DFT results

C20H28N8Na2NiO6 (P-1) was studied in r2SCAN+rVV10, where its in-plane conduction-band effective mass equals 46 m_e, its density-of-states mass of conduction electrons equals 14 m_e, its effective density of states in the conduction band at room temperature equals 1.3e+21 cm^-3, its energy separation to the next conduction band of the same spin equals 0.00 eV, its exchange splitting between the conduction band minima of the two spin channels equals 0.02 eV and its m$_{h}$* (DOS) equals 13 m_e. monoclinic La(NO$_{3}$)$_{3}$ (P2$_{1}$/c, no. 14) was studied in r2SCAN+rVV10, where its in-plane conduction-band effective mass equals 3.8 m_e, its density-of-states mass of conduction electrons equals 3.6 m_e, its effective density of states in the conduction band at room temperature equals 1.7e+20 cm^-3, its splitting between the lowest and second-lowest conduction bands equals 0.03 eV, its effective mass of holes equals 14 m_e and its hole effective mass parallel to the layers equals 12 m_e. monoclinic Cr$_{2}$MoO$_{8}$ (Cm, no. 8) was studied in r2SCAN+U+rVV10, where its in-plane conduction-band effective mass equals 3.5 m_e, its density-of-states mass of conduction electrons equals 6.1 m_e, its effective density of states in the conduction band at room temperature equals 3.8e+20 cm^-3, its energy separation to the next conduction band of the same spin equals 0.01 eV, its effective mass of holes equals 21 m_e and its hole effective mass parallel to the layers equals 16 m_e. Within r2SCAN+rVV10, monoclinic Sb$_{3}$AsSe$_{6}$ (P2$_{1}$/m, no. 11) is found to have an in-plane conduction-band effective mass of 0.24 m_e, a density-of-states mass of conduction electrons of 0.56 m_e, an effective density of states in the conduction band at room temperature of 1.1e+19 cm^-3, a splitting between the lowest and second-lowest conduction bands of 0.47 eV, an effective mass of holes of 0.49 m_e and a hole effective mass parallel to the layers of 0.47 m_e. monoclinic C$_{7}$H$_{4}$O$_{2}$SZn (C2/c, no. 15) was studied in r2SCAN+rVV10, where its in-plane conduction-band effective mass equals 3.7 m_e, its density-of-states mass of conduction electrons equals 2.5 m_e, its effective density of states in the conduction band at room temperature equals 1e+20 cm^-3, its splitting between the lowest and second-lowest conduction bands equals 0.13 eV, its effective mass of holes equals 4.0 m_e and its hole effective mass parallel to the layers equals 2.7 m_e. Within r2SCAN+rVV10, triclinic Bi$_{2}$N$_{2}$Se$_{3}$ (P$\bar{1}$, no. 2) is found to have an in-plane conduction-band effective mass of 0.14 m_e, a density-of-states mass of conduction electrons of 0.53 m_e, an effective density of states in the conduction band at room temperature of 9.7e+18 cm^-3, a splitting between the lowest and second-lowest conduction bands of 0.42 eV, an effective mass of holes of 1.1 m_e and a hole effective mass parallel to the layers of 0.99 m_e. Within r2SCAN+rVV10, orthorhombic C$_{6}$H$_{12}$Cl$_{4}$Hg$_{2}$N$_{4}$ (Fddd, no. 70) is found to have an in-plane conduction-band effective mass of 0.71 m_e, a density-of-states mass of conduction electrons of 0.79 m_e, an effective density of states in the conduction band at room temperature of 1.7e+19 cm^-3, a splitting between the lowest and second-lowest conduction bands of 0.11 eV, an effective mass of holes of 6.5 m_e and a hole effective mass parallel to the layers of 6.4 m_e. Within r2SCAN+rVV10, GaRhSe3 (P21/m) is found to have an in-plane conduction-band effective mass of 0.81 m_e, a density-of-states mass of conduction electrons of 1.7 m_e, an effective density of states in the conduction band at room temperature of 5.4e+19 cm^-3, a splitting between the lowest and second-lowest conduction bands of 0.40 eV, an effective mass of holes of 1.2 m_e and a hole effective mass parallel to the layers of 1.5 m_e. orthorhombic C$_{3}$H$_{6}$MnN$_{4}$O$_{4}$ (Pca2$_{1}$, no. 29) was studied in r2SCAN+rVV10, where its in-plane conduction-band effective mass equals 7.5 m_e, its density-of-states mass of conduction electrons equals 4.2 m_e, its effective density of states in the conduction band at room temperature equals 2.1e+20 cm^-3, its energy separation to the next conduction band of the same spin equals 0.00 eV, its m$_{h}$* (DOS) equals 25 m_e and its effective density of states in the valence band at room temperature equals 3e+21 cm^-3. AuAsSe (Pca21) was studied in r2SCAN+rVV10, where its in-plane conduction-band effective mass equals 0.30 m_e, its density-of-states mass of conduction electrons equals 0.64 m_e, its effective density of states in the conduction band at room temperature equals 1.3e+19 cm^-3, its splitting between the lowest and second-lowest conduction bands equals 0.23 eV, its effective mass of holes equals 0.48 m_e and its hole effective mass parallel to the layers equals 0.61 m_e. Within r2SCAN+rVV10, monoclinic C$_{8}$H$_{8}$Cl$_{2}$CuN$_{4}$O$_{8}$ (C2/c, no. 15) is found to have an in-plane conduction-band effective mass of 30 m_e, a density-of-states mass of conduction electrons of 16 m_e, an effective density of states in the conduction band at room temperature of 1.6e+21 cm^-3, an energy separation to the next conduction band of the same spin of 0.77 eV, an effective mass of holes of 9.2 m_e and a hole effective mass parallel to the layers of 6.1 m_e. InF4 (C2/m) was studied in r2SCAN+rVV10, where its in-plane conduction-band effective mass equals 4.2 m_e, its density-of-states mass of conduction electrons equals 6.3 m_e, its effective density of states in the conduction band at room temperature equals 4e+20 cm^-3, its splitting between the lowest and second-lowest conduction bands equals 0.36 eV, its m$_{h}$* (DOS) equals 42 m_e and its effective density of states in the valence band at room temperature equals 6.9e+21 cm^-3. Within r2SCAN+U+rVV10, triclinic CoTa$_{2}$F$_{12}$ (P$\bar{1}$, no. 2) is found to have an in-plane conduction-band effective mass of 28 m_e, a density-of-states mass of conduction electrons of 11 m_e, an effective density of states in the conduction band at room temperature of 9.6e+20 cm^-3, an energy separation to the next conduction band of the same spin of 0.45 eV, an exchange splitting between the conduction band minima of the two spin channels of 0.63 eV and an effective mass of holes of 22 m_e. monoclinic Tl$_{2}$H$_{2}$Se (C2/m, no. 12) was studied in r2SCAN+rVV10, where its in-plane conduction-band effective mass equals 0.29 m_e, its density-of-states mass of conduction electrons equals 0.45 m_e, its effective density of states in the conduction band at room temperature equals 7.5e+18 cm^-3, its splitting between the lowest and second-lowest conduction bands equals 1.43 eV, its effective mass of holes equals 1.6 m_e and its hole effective mass parallel to the layers equals 1.9 m_e. Within r2SCAN+rVV10, monoclinic PbHS (P2$_{1}$/c, no. 14) is found to have an in-plane conduction-band effective mass of 0.20 m_e, a density-of-states mass of conduction electrons of 1.1 m_e, an effective density of states in the conduction band at room temperature of 2.8e+19 cm^-3, a splitting between the lowest and second-lowest conduction bands of 0.31 eV, an effective mass of holes of 0.32 m_e and a hole effective mass parallel to the layers of 0.21 m_e. monoclinic Na$_{3}$(NO$_{3}$)(SO$_{4}$)·H$_{2}$O (P2$_{1}$/m, no. 11) was studied in r2SCAN+rVV10, where its in-plane conduction-band effective mass equals 5.5 m_e, its density-of-states mass of conduction electrons equals 12 m_e, its effective density of states in the conduction band at room temperature equals 1e+21 cm^-3, its splitting between the lowest and second-lowest conduction bands equals 0.00 eV, its effective mass of holes equals 29 m_e and its hole effective mass parallel to the layers equals 20 m_e.